DFT results

DFT (r2SCAN) run on CsRh10Al8Te2 [P4/mmm] finished: bulk modulus = 89 GPa
a learned potential (on structures that it relaxed and DFT didn't) run on aluminum chromium oxide (AlCrO3) [No. 148], ion: O, by: vacancy, directions: 1 finished: migration barrier for O by vacancies along the easiest path, by a learned potential = 1.76 eV
DFT (r2SCAN) run on Li3Nb2VO6 [Cmcm], (001) surface finished: ionization potential = 1.46 eV
PBE0 run on monticellite (CaMgSiO4) [No. 62] finished: calculated band gap = 7.26 eV
DFT (r2SCAN) run on W14O41(O2) [P-1] finished: density = 6.86 g/cm³, energy above competing phases = 35 meV/atom, cohesive energy = 6.34 eV/atom
DFT (r2SCAN) run on KAgGaAlO4 [No. 7] finished: bulk modulus = 91 GPa
r2SCAN+rVV10 run on AlSi4C4N [No. 160] finished: shear modulus = 181 GPa, Young's modulus = 429 GPa
DFT (r2SCAN) run on BaAc2ThGeS3 [No. 123] finished: net magnetic moment = 0.00 μB per atom
DFT (r2SCAN) run on intermetallic WIr(1 0 1) surface [No. 123] (remark: on (101), O next to W, H to Ir and W) finished: barrier to splitting adsorbed H2O in r2SCAN = 0.45 eV, energy of H2O's fragments side by side in r2SCAN = -1.47 eV, transition-state energy for splitting H2O in r2SCAN = -0.27 eV
r2SCAN+rVV10 run on barium aluminum telluride (BaAl2Te4) [No. 97] finished: density = 4.73 g/cm³, energy above competing phases = 9 meV/atom, cohesive energy = 3.85 eV/atom
DFT (r2SCAN) run on Cu2Nb7TcO20F [Cm] finished: volume = 11.0 Å³ per atom
DFT (r2SCAN) run on intermetallic MnGa4 [No. 229] finished: density = 6.42 g/cm³, energy above competing phases = -36 meV/atom, cohesive energy = 3.06 eV/atom, states at Fermi level = 0.22 per eV per atom